Simulation summary

[r²SCAN] Nb1 Zn1 Zr1 (I4mm): enthalpy of formation = -0.06 eV atom⁻¹
[HSE06] Ag5 Sc1 (P-62m): enthalpy of formation = -0.11 eV atom⁻¹
[OFR2] α-WB (I41/amd) (remark: doubtful: it includes the strain energy of another functional's geometry): enthalpy of formation = -0.36 eV atom⁻¹ [measured: formation enthalpy = -0.343 eV/atom (tetragonal, 298 K)]
[r²SCAN] Hg1 Mg2 Se5 Zn2 (I-4m2): enthalpy of formation = -0.96 eV atom⁻¹
[r²SCAN+D3(BJ)-ATM] Mg1 Sc2 Se4 (R3m): enthalpy of formation = -1.68 eV atom⁻¹
[LDA] Al2 Rh1 Ru2 Ti1 (Cmmm) (remark: doubtful: it includes the strain energy of another functional's geometry): enthalpy of formation = -0.86 eV atom⁻¹
[WC] Al1 N4 Sc1 Y2 (P2/m) (remark: doubtful: it includes the strain energy of another functional's geometry): enthalpy of formation = -1.65 eV atom⁻¹
[r²SCAN] C1 Nb1 Ta1 (P31m): enthalpy of formation = -0.64 eV atom⁻¹
[optB86b-vdW] B4 P1 Sb3 (R3m) (remark: doubtful: it includes the strain energy of another functional's geometry): enthalpy of formation = 0.29 eV atom⁻¹
[SCAN] CoCu2In (P4/mmm) (remark: doubtful: the run may have ended in a false, metastable or unconverged electronic or spin state): enthalpy of formation = 0.17 eV atom⁻¹
[MS2] Al1 C1 Hf2 In1 (P4/mmm) (remark: doubtful: it includes the strain energy of another functional's geometry): enthalpy of formation = -0.30 eV atom⁻¹
[r²SCAN] Au2AgCuIn2 (C2): enthalpy of formation = -0.09 eV atom⁻¹
[RPA@r²SCAN] MgSiN2 (R3m): enthalpy of formation = -0.95 eV atom⁻¹
[r²SCAN+rVV10] Pt3Cd (P4/mmm): enthalpy of formation = -0.17 eV atom⁻¹
[HSE06] Al2 Co1 Y1 (Cmcm) (remark: doubtful: it includes the strain energy of another functional's geometry): enthalpy of formation = -0.43 eV atom⁻¹
[MS2] HfSc2B6 (P6/mmm): enthalpy of formation = -0.92 eV atom⁻¹
[r²SCAN+D3(BJ)-ATM] Re3 S5 Se1 (P3m1): enthalpy of formation = -0.37 eV atom⁻¹
[HSE06] Ca1 La1 S2 (P4/mmm) (remark: doubtful: it includes the strain energy of another functional's geometry): enthalpy of formation = -2.29 eV atom⁻¹
[PET-OMAD-S+D3(BJ) (machine-learned potential)] Hf1 S6 Ti1 Zr1 (Cm): enthalpy of formation = -1.61 eV atom⁻¹
[r²SCAN] Ga1 In4 P5 (I-4): enthalpy of formation = -0.40 eV atom⁻¹
[r²SCAN] Ga6AlN7 (R3m): enthalpy of formation = -0.78 eV atom⁻¹
[HSE06] Ag1 Ga4 La1 Mg1 (P4/mmm): enthalpy of formation = -0.29 eV atom⁻¹
[SevenNet-0 (machine-learned potential)] Hf2TiRu3Fe3Si3 (Imm2): enthalpy of formation = -0.67 eV atom⁻¹
[AM05] Ir1 K1 Se2 (P-3m1): enthalpy of formation = -0.60 eV atom⁻¹
[HSE06] K1 S1 Te1 Y1 (R3m): enthalpy of formation = -1.82 eV atom⁻¹
[GGA-PBEsol] I4 In2 Sn1 (C2/m): enthalpy of formation = -0.59 eV atom⁻¹
[PBEsol+D3] Al2 Mg1 Se4 (R-3m): enthalpy of formation = -0.97 eV atom⁻¹
[GGA-PBEsol] Ag4 Ba3 Sr1 Te6 (Cm): enthalpy of formation = -1.04 eV atom⁻¹
[HSE06] L12 TaRh3 (remark: doubtful: it includes the strain energy of another functional's geometry): enthalpy of formation = -0.80 eV atom⁻¹
[LDA] As2 Ga2 In1 P1 (Cm): enthalpy of formation = -0.29 eV atom⁻¹
[r²SCAN] Sn2 Ta1 V1 (Imm2): enthalpy of formation = 0.00 eV atom⁻¹
[SOGGA] Al2 Co9 Ga1 (Immm): enthalpy of formation = -0.19 eV atom⁻¹